Computed values

RPBE//rev-vdW-DF2 run on Al(Me-amd)(CH3)2* dissociation into Al(Me-amd)(CH3)* and CH3* on Al/Sc-terminated Al3Sc(111), Me-amd: N,N'-dimethylacetamidinate (remark: this method puts whole depositions too far uphill) finished: energy change of the surface reaction, each species adsorbed on its own = -0.35 eV
rev-vdW-DF2//r²SCAN+rVV10 run on CuCl2(001), reaction Cu* + 2 Cl* + H2(g) → Cu vacancy + CuHCl(g) + HCl(g) at a top Cu atom (originally bonded to 4 Cl), 1.67 nm² cell (remark: r2SCAN+rVV10 missed its lab check on which materials etch; a lower magnetic state may exist; its electronic state is in doubt) finished: net reaction energy per atom removed = 4.01 eV
r²SCAN on r²SCAN+rVV10 geometries run on adsorbate-free Mo(110), adsorbed product of the step Et* → CH2=CH2* + H* (earlier: Et is adsorbed alone), coverage 0.89 × 10¹⁴ cm⁻² (remark: the product may have lower forms) finished: Φ (with adsorbate) = 4.25 eV
r²SCAN with a full core hole run on a-InGaZnO4 (cooling rate 3 K/ps), O atom (neighbours Ga at 1.82 Å (which has 4 O), Ga at 1.89 Å (4 O), In at 2.24 Å (6 O); 1.53 Å from the defect) at an O vacancy (charge +2; the missing O was bonded to 2 Ga and 1 Zn; nearest metals Ga at 1.9 Å, Ga at 2.0 Å, Zn at 2.7 Å, Zn at 2.8 Å and Zn at 3.2 Å), broadened by 1 eV, energy scale aligned to the experimental peak of ZnO (remark: such values missed their lab check; a learned potential made the glass) finished: oxygen K-edge photoabsorption onset (defined by σ reaching 0.25 Mb) = 532.38 eV, normalized first moment of the O K-edge XAS spectrum over 528–548 eV = 538.60 eV, 1st peak energy in O K-XANES (of 2 peaks) = 534.2 eV, photon energy of O K-edge absorption peak 2 of 2 = 538.9 eV
DFT-HSE06 run on α-quartz silica [P3_221], B_Si, minimum-energy configuration at every charge state (remark: not checked against measurements) finished: charge-state transition level (0/-) referenced to the VBM = 1.96 eV, pressure dependence of the (0/-1) level above EV, d(ET − EV)/dP = -59 meV/GPa, pressure derivative of the (0/-1) level depth below the conduction-band minimum = 164 meV/GPa
ωB97M-V//r²SCAN+rVV10 with a CCSD(T) cluster correction run on β-Si3N4(0001) with 6.0 NH2 and 6.0 NH per nm², etch step (*N)2(*NH)Si(NH2) + H2O(g) → (*N)2Si(NH2)(OH)···*NH2 (H2O adding across the Si-N back bond (to *NH)), 1.50 nm² cell (remark: r2SCAN+rVV10 missed its lab check on barriers) finished: Ea from the adsorbed state = 2.08 eV, transition-state energy relative to the separated reactants = 1.69 eV, reverse activation barrier, Ea,rev = 0.62 eV
r²SCAN+rVV10 run on Ru(0001) with a terrace F coverage of 1.0 nm⁻², etch step *RuO2 + *F → RuO2F(g) (the Ru is an adatom, and takes F from the terrace), in-plane supercell area: 1.01 nm2 (remark: not checked against measurements; the open-shell product is less sure) finished: energy of reaction with the products at infinite separation = 4.90 eV, energy change on desorption of the gaseous product = 5.08 eV
CCSD(T)//PBE0-D3(BJ) run on gas-phase reaction BiH2(NEtMe) → BiH + HNEtMe (remark: not checked against measurements; spin-orbit coupling is treated only roughly) finished: ΔrH(298 K) = -18.8 kJ mol⁻¹